PBEsol on HSE06 geometries predicts that a defect pair of scandium substituting for aluminum and beryllium substituting for aluminum in Al1 N1 (charge 0, spin 1/2, about C1 symmetry, nucleus: Al with 4 N at 1.86 to 1.89 Å, 1.89 Å from the atom with the most spin) has a ²⁷Al C$_{Q}$ of 3.84 MHz and a N↑ − N↓ in the atom's Voronoi cell of 0.001 electrons.
HSE06 gives technetium substituting for aluminum in alpha-Al$_{2}$O$_{3}$ (charge -1, spin 1/2, about C3 symmetry, nucleus: Al with 6 O at 1.81 to 1.99 Å, 3.52 Å from the atom with the most spin, mean of 3 alike) a ²⁷Al C$_{Q}$ of -4.49 MHz, an asymmetry parameter η of 0.54 and a N↑ − N↓ in the atom's Voronoi cell of 0.000 electrons.